Calculated properties

We ran r²SCAN+rVV10 on titanium-doped tetragonal-phase Hf0.5Zr0.5O2 (P42/nmc), doping level 6.25% of cation sites (stress-free, one quasi-random Hf15Zr15Ti2O64 cell) and found that its effective coordination number around O is 3.1 and its average bond length of O is 2.118 angstrom.

When an In atom (bonded to 5 O; 2.95 Å from the defect) at an O vacancy holding two H (charge 0; as one H on metal and a hydroxyl; the missing O was bonded to 3 In; nearest metals In at 2.0 Å, In at 2.1 Å, In at 2.3 Å, Zn at 3.0 Å and Zn at 3.2 Å) in InGaZnO4 with an amorphous structure is calculated with LAK on r²SCAN geometries (remark: such values missed their lab check, which had only other elements; a learned potential made the glass; it may ionize in a larger cell; includes a lasting rearrangement of the glass), the QCC C_Q for In-115 is -260 MHz.